{"compound": "substitutional In on the Ga site at the 180° domain wall lying in the (10-10) plane of wurtzite GaN", "system": "the zigzag inversion boundary IDB*, charge 0, one defect per 99 Å² of wall, wall moving held flat", "method": "LDA on r2SCAN+rVV10 geometries", "remark": "not checked against measurements", "E_b (wall step through the defect, easier direction) [eV]": 3.578, "activation energy of the single wall step that crosses the defect, taken in the harder direction [eV]": 3.659, "highest overall energy barrier for domain-wall motion past the defect in the easier direction [eV]": 3.677, "E_a for domain-wall motion past the defect (overall, hard direction) [eV]": 3.684, "pristine-wall migration barrier for the same area of wall [eV]": 3.459}
{"compound": "Pb substituting for Hf at the 180° domain wall on (010) in ferroelectric orthorhombic (Pca2_1) Hf0.5Zr0.5O2", "system": "with the tetragonal pattern reversed and the polar layers in register, which is locally Pbca, cations ordered in planes that alternate along c, charge 0, defect at (0, 0, 0) of the non-polar parent's cell, one defect per 53 Å² of wall, wall moving with oxygen crossing the cation plane", "method": "PBEsol on r2SCAN+rVV10 geometries", "remark": "not checked against measurements", "E_b (wall step through the defect, easier direction) [eV]": 0.785, "activation energy of the single wall step that crosses the defect, taken in the harder direction [eV]": 0.816, "highest overall energy barrier for domain-wall motion past the defect in the easier direction [eV]": 0.802, "E_a for domain-wall motion past the defect (overall, hard direction) [eV]": 0.816, "pristine-wall migration barrier for the same area of wall [eV]": 0.729}